1. monoclinic ZrO2, point defect H_i, charge -1, atom: Zr with 1 H at 2.00 Å and 7 O at 2.07 to 2.36 Å, 2.0 Å from the defect: HSE06 ΔSCF on r2SCAN geometries (remark: such values missed their lab check, which had only other elements) Zr 3d core-level binding energy shift from the defect-free crystal -0.58 eV